[r2SCAN+rVV10] Ni₂SnAs (010) surface (#57), spin-unpolarized: surface energy γ = 1.3 J/m2
[r2SCAN] NiZnSi (F-43m), (100) surface, no spin: surface energy γ = 1.4 J/m2
[r2SCAN+rVV10] RaNbO₃ (112̄1) surface (#194): surface energy γ = 1.4 J/m2
[r2SCAN] SrCu₆HgIn₆O₁₄ (123̄2) surface (#148): surface energy γ = 0.7 J/m2